Task: estimate the HSE06 result for the (010) surface of Sc2InN3 (space group Pmmn) (4.5 Å film).
Answer: mean nearest-neighbour distance 2.170 Å, distance between the top and bottom atomic planes of the slab 2.395 Å and minimum atomic pair distance r$_{min}$ 2.100 Å

Task: estimate the HSE06 result for the (100) surface of Ca2CdAsSb (space group Cmc21) (4.4 Å film).
Answer: mean nearest-neighbour distance 2.806 Å, distance between the top and bottom atomic planes of the slab 2.551 Å and minimum atomic pair distance r$_{min}$ 2.720 Å

Task: estimate the r²SCAN result for the (110) surface plane of CoPt$_2$ (space group I4/mmm) (slab thickness = 5.7 Å).
Answer: mean nearest-neighbour distance 2.599 Å, distance between the top and bottom atomic planes of the slab 3.781 Å and minimum atomic pair distance r$_{min}$ 2.569 Å

Task: estimate the r²SCAN result for the (101) surface plane of Cr$_5$Al (space group P4/mmm) (slab thickness = 10.9 Å) (remark: doubtful).
Answer: mean nearest-neighbour distance 2.561 Å, distance between the top and bottom atomic planes of the slab 10.63 Å and minimum atomic pair distance r$_{min}$ 2.506 Å

Task: estimate the r²SCAN result for the (110) surface plane of ZrTi$_2$Nb$_2$N$_5$ (space group I4mm) (slab thickness = 4.4 Å).
Answer: mean nearest-neighbour distance 2.108 Å, distance between the top and bottom atomic planes of the slab 2.588 Å and minimum atomic pair distance r$_{min}$ 2.007 Å

Task: estimate the PBEsol result for the (001) surface plane of Y$_2$Al (space group Pnma) (slab thickness = 18.7 Å).
Answer: mean nearest-neighbour distance 3.043 Å, distance between the top and bottom atomic planes of the slab 17.25 Å and minimum atomic pair distance r$_{min}$ 2.940 Å

Q: What does r²SCAN give for the (010) surface plane of Pb$_6$Se$_5$ (space group C2/m) (slab thickness = 19.0 Å)?
A: The mean nearest-neighbour distance is 2.941 Å, the distance between the top and bottom atomic planes of the slab is 17.23 Å and the minimum atomic pair distance r$_{min}$ is 2.870 Å.

Task: estimate the PBEsol result for a (10-10) surface slab of ScAuSn (≈8-Å-thick layer with the outermost Au substituted by Pd, indices in the ordered crystal's lattice basis).
Answer: mean nearest-neighbour distance 2.704 Å, thickness between the outermost atoms 6.669 Å and substituent–host NN distance in the slab 2.596 Å